Calculated properties

tetragonal Heusler FeRh2Sn; r2SCAN meta-GGA; formation energy: -0.38 eV/atom